DFT results

HSE06 run on SmNi2P2 [Fmmm, orthorhombic] finished: calculated electronic band gap = 0.00 eV
PBEsol run on Sn2Ge2SSe3 [R3m, rhombohedral], uniaxial strain ε = -1.5% along [11-20] (remark: doubtful: it relaxed to a cell whose proportions differ from the given one's by over 8%; without LO-TO splitting) finished: highest Γ-point phonon frequency = 220 cm-1
GAM run on Al7As4Sb3 [R3m, rhombohedral] finished: hole effective mass (harmonic mean over directions) = 0.220 m_e
r2SCAN+SOC run on WRu3 [Pmmn] finished: formation energy = -0.03 eV per atom